First-principles data

- Cu3Au-type NaPb₃: PBE (remark: doubtful: the k-mesh, or the interpolation on it, may be too coarse) N(E) within ~0.2 eV of E_F 0.507 states/eV per atom
- Ag1 Cu2 Li1 Te2 (space group P3̄m1), using the NaLiCu₂Te₂ cell parameters: PBEsol N(E) within ~0.2 eV of E_F 0.123 states/eV per atom
- Mn3 Te4 Zn1 (space group P3̄m1), using the CdMn₃Te₄ cell parameters: LDA N(E) within ~0.2 eV of E_F 0.735 states/eV per atom, spin polarisation near the Fermi level -5.78 %, largest local spin magnetic moment μ_spin 3.888 μ_B
- NiAl5 (space group C2/m): r2SCAN N(E) within ~0.2 eV of E_F 0.358 states/eV per atom